LiEuCl3 (space group Pnma, #62) by r2SCAN → calculated direct band gap 2.18 eV
ZnBe2N2 (space group R-3m, #166) by HSE06 → calculated direct band gap 2.88 eV, ρ_calc 4.17 g cm⁻³
BaMgHg2O4 (space group I4/mcm, #140) by HSE06 → calculated direct band gap 3.45 eV
AgHgSI (space group Pmc21, #26) by HSE06 → calculated direct band gap 2.49 eV
BaLaMgTaO6 (space group F-43m, #216) by r2SCAN → calculated direct band gap 3.74 eV
Zr2Pt2GaSb (space group I-42d, #122), no spin by r2SCAN+D3 → calculated direct band gap 1.23 eV
elpasolite K2NaInF6 by PBE0 → calculated direct band gap 8.43 eV, ρ_calc 3.42 g cm⁻³, energy relative to competing phases 11 meV atom⁻¹
AgTaO3 (space group R-3c) by r2SCAN → calculated direct band gap 2.42 eV
YAlCO (space group P63mc) by HSE06 → calculated direct band gap 3.11 eV
zinc blende CoO (space group F-43m, #216) by HSE06 → calculated direct band gap 2.49 eV, ρ_calc 5.26 g cm⁻³; vs experimental value: CoO (cubic, Fm-3m): density = 6.43 g/cm³
BiTe2Br4 (space group P-1, #2) by HSE06 → calculated direct band gap 1.42 eV
Cs4Na2Se3 (space group C2/m, #12) by PBE → calculated direct band gap 1.80 eV
Ti2SeS3 (space group Pm, #6) by HSE06 → calculated direct band gap 0.48 eV
K2TeCl6 (space group P21/c) by HSEsol → calculated direct band gap 3.74 eV, calculated band gap in the presence of spin-orbit coupling 3.38 eV, ρ_calc 2.60 g cm⁻³, energy relative to competing phases -46 meV atom⁻¹; vs experimental value: K2TeCl6 (phase not stated): density = 2.645 g/cm³
CaLu3ON3 (space group P4/mmm, #123) by HSE06 → calculated direct band gap 1.21 eV
Li2ZrN2 (space group P-3m1, #164) by PBE → calculated direct band gap 2.38 eV